At the PBE+D3(BJ) level, InTe (P-6m2, no. 187) shows a c33 of 32.79 GPa, a c44 of 11.11 GPa and a VRH Poisson's ratio of 0.259.
According to DFT (PBE), a sheet of PbTl2GeTe2 (+2.4% uniaxial strain along a shortest lattice vector) (remark: doubtful) has a vacuum work function of 5.16 eV.
According to SevenNet-l3i5 (machine-learned potential), CoNiF4 (P2_1/c, no. 14) (-2.25% uniaxial strain along [010], other dimensions held) has a strain-induced change in total energy of 2.357 meV atom⁻¹ and a uniaxial tensile stress (negative in compression) of -2.840 GPa.
At the DFT (PBE) level, In3AlO6 (R3) shows a bulk elastic modulus of 163 GPa.
At the DFT-LDA level, Nb2SeTe3 (P3m1, no. 156) shows a near-Fermi-level density of states (DOS, window half-width ≈ 0.2 eV) of 1.039 states/eV per atom.
According to DFT (PBEsol), NaLaW2Se8 (I-4, no. 82) has an atomic volume of 27.3 A^3/atom.
At the r2SCAN+D4 level, a two-dimensional crystal of BN shows an EA of 0.81 eV.
At the DFT (PBEsol) level, paratellurite (TeO2) (-1.2% uniaxial strain along [110]) shows an electron effective mass of 0.80 mₑ.
According to DFT (PBE), Li2O (Fm-3m) (at 6 GPa) has an electron effective mass of 0.51 mₑ.
According to MACE-MPA-0 (machine-learned potential), CrSb (P63/mmc) (started as wurtzite) has a total energy with respect to the P63/mmc structure of 324.7 meV atom⁻¹.
At the PBE+U level, Li2V3SbO8 (R-3m, no. 166) shows a max. atomic spin moment m_s of 1.880 μ_B.
According to SevenNet-0 (machine-learned potential), Pb2ZrTiO6 (Pmm2, no. 25) (remark: without LO-TO splitting) has a maximum zone-center phonon frequency (no LO-TO splitting) of 714 cm⁻¹.
At the DFT (PBE) level, TiTaO4 (P-4m2, no. 115) (on the lattice of ScTaO4) shows a near-Fermi-level density of states (DOS, window half-width ≈ 0.2 eV) of 0.688 states/eV per atom, a near-E_F spin polarization of 84.87 % and a max. atomic spin moment m_s of 0.702 μ_B.
According to DFT (PBEsol), PdCd3 (Pm-3m, no. 221) (remark: without LO-TO splitting) has a maximum zone-center phonon frequency (no LO-TO splitting) of 159 cm⁻¹.
According to DFT (PBE), TaVC2 (P-6m2, no. 187) has a lattice parameter a of 3.037 Å, a unit-cell edge length c of 5.066 Å, a density ρ of 10.50 g/cm^3, an average nearest-neighbor distance of 2.137 Å, a d_min(Ta–first shell) of 2.220 Å and a maximum first-shell Ta–neighbour separation r_max of 2.220 Å.
At the BLYP level, MgGa3 (Pm-3m, no. 221) (on the lattice of LuGa3) shows a calculated band gap of 0.00 eV.